DFT results

[r2SCAN meta-GGA] CuCoRu2 (R-3m) (remark: doubtful): net magnetic moment μ = 0.55 μ_B/atom
[MS0] AlPtRhMn (F-43m): net magnetic moment μ = 1.23 μ_B/atom
[HSE06 hybrid DFT] Zn2GaFe3 (P6/mmm), fixed Fe3GaSn2 cell: net magnetic moment μ = 0.00 μ_B/atom
[TM] MoMnS4 (P2/m): net magnetic moment μ = 0.61 μ_B/atom